DFT results

We ran GGA-PBEsol on Ti2CuB2 in P4/mbm and found that its mean atomic volume is 10.5 Å³ per atom.
We ran r2SCAN+D3(BJ) on Sr3GeO5 in P-43m (at 20 GPa) and found that its mean atomic volume is 14.2 Å³ per atom.
When B5N2P2As in Cm is calculated with r2SCAN+SOC, the conduction-band effective mass is 0.34 mₑ.
We ran HSE on MgCd2S2Se in Imm2 and found that its computed electronic band gap is 2.42 eV.
When MgCd2Zn2Se5 in Imm2 is calculated with GGA-PBEsol (remark: doubtful), the static relative permittivity is 10.1.
We ran HSE06+D3(BJ) on CdSbO2F in P21/m (+1% biaxial strain in the (100) plane) and found that its computed lowest direct band-gap energy E_dir is 3.224 eV, its total energy per atom referenced to zero strain is 1.342 meV per atom and its average in-plane stress (tensile positive) is 1.420 GPa.
When Na2MgZnSbAs in Pmm2 is calculated with GGA-PBEsol, the mean atomic volume is 23.8 Å³ per atom.
We ran DFT-LDA on YZn2Ge2 in P-3m1 and found that its near-Fermi-level density of states (DOS, window half-width ≈ 0.2 eV) is 0.398 states/eV per atom.
When Cs2K3NaH4Cl2 in C2 is calculated with PET-MAD-S 1.6+D3(BJ) (machine-learned potential), the G_H is 5.85 GPa, the modulus of elasticity (Hill average) is 15.28 GPa, the Hill-averaged Poisson ratio is 0.305, the longitudinal sound speed in the polycrystalline material is 3.052 km s⁻¹, the transverse acoustic velocity v_T in polycrystalline form is 1.615 km s⁻¹ and the Θ_D (elastic) is 173.6 K.
We ran SOGGA on In2GaAsPSb in Cm and found that its formation energy per atom is -0.12 eV/atom.
We ran AM05 on YZr4O9 in P1 and found that its near-Fermi-level density of states (DOS, window half-width ≈ 0.4 eV) is 0.310 states/eV per atom.
When HfTi2C3 in P-3m1 (at 10 GPa) is calculated with HSE, the computed electronic band gap is 0.00 eV.